First-principles data

| crystal | system | method | remark | electron affinity [eV] |
|---|---|---|---|---|
| SSeW | isolated sheet | DFT-PBEsol | - | 3.7 |
| CdCl6Ti | isolated sheet, strained +2.4% along both in-plane axes | DFT-PBEsol | - | 5.8 |
| ZrTiSnSe6 | sheet, +2.4% biaxial strain in its plane | DFT-HSE06 | - | 5.3 |
| ordered In0.5Ga0.5S0.5Se0.5 | isolated sheet | revPBE | doubtful | 4.0 |
| AlSe2TaTe2 | isolated sheet, +3% uniaxial strain along the shortest lattice vector, other dimensions fixed | DFT-PBE | doubtful | 4.7 |
| molybdenum diselenide (MoSe2) | isolated sheet | HSE06@PBE | - | 3.5 |
| NbOBrI | sheet, +0.75% biaxial strain in its plane | LAK | - | 4.6 |
| ZrNBr | sheet | DFT-PBEsol | - | 4.6 |
| scandium chloride (ScCl3) | isolated sheet | DFT-PBE | - | 4.3 |
| AgBiCl4 | sheet, +4% uniaxial strain along a shortest lattice vector, other dimensions held | DFT-PBE | - | 5.1 |
| MoSSe | isolated sheet, strained +1% along both in-plane axes | HSE06@PBE | doubtful | 3.4 |
| ordered In0.75Ga0.25Se | isolated sheet, uniaxial strain of +4.8% in the sheet plane, transverse to the shortest primitive vector | HSE06@PBE | - | 4.6 |
| Ge5P6Si | isolated sheet, strained +1.2% along both in-plane axes | DFT-PBEsol | - | 4.2 |
| LaOBiS2 | sheet | revPBE+D3(BJ) | - | 4.2 |
| ClCrP | isolated sheet, uniaxial strain of +2% in the sheet plane, transverse to the shortest primitive vector | DFT-PBEsol | doubtful | 5.4 |
| CdH2O2 | isolated sheet | LDA+U | - | 2.4 |
| BaSb2Te4 | isolated sheet | DFT-r2SCAN | - | 4.6 |
| ordered InTe0.5Se0.5 | isolated sheet | PBE0@PBE | doubtful | 3.7 |
| InSbSTe2 | sheet, on the lattice of BiSbSTe2 | DFT (LDA) | doubtful | 5.5 |
| ordered In0.75Ga0.25Se0.75S0.25 | isolated sheet, strained +2.4% along both in-plane axes | HSE06@PBE | doubtful | 4.5 |
| ordered Sn0.5Ge0.5Se | isolated sheet, strained +3% along both in-plane axes | DFT (LDA) | - | 4.1 |
| ordered WS1.5Se0.5 | isolated sheet, uniaxial ε = +1% along the shortest lattice translation | DFT-r2SCAN | doubtful | 3.6 |
| germanium selenide (GeSe) | isolated sheet, strained +6% along both in-plane axes | DFT-PBE | - | 3.8 |
| In4Se3S | sheet, +4% biaxial strain in its plane | DFT-PBE | doubtful | 5.0 |
| Mo2SSe3 | sheet, -0.8% biaxial strain in its plane | DFT-PBEsol | doubtful | 4.0 |
| antimony trisulfide (Sb2S3) | isolated sheet | DFT-PBE | - | 4.4 |
| indium oxychloride (InOCl) | isolated sheet, strained +2.4% along both in-plane axes | optB88-vdW | - | 5.7 |
| boron antimonide (BSb) | isolated sheet, strained -1% along both in-plane axes | DFT-r2SCAN | - | 4.2 |
| ordered Ge0.5Sn0.5SSe | isolated sheet | DFT-PBEsol | - | 5.5 |
| HfSSe | isolated sheet, strained -1% along both in-plane axes | DFT-PBEsol | - | 5.1 |
| Bi2SeTe2 | sheet, -2% uniaxial strain in its plane, at right angles to a shortest lattice vector | DFT-r2SCAN | doubtful | 4.8 |
| InSbSe3 | isolated sheet, keeping the BiSbSe3 lattice | DFT-PBEsol | doubtful | 4.9 |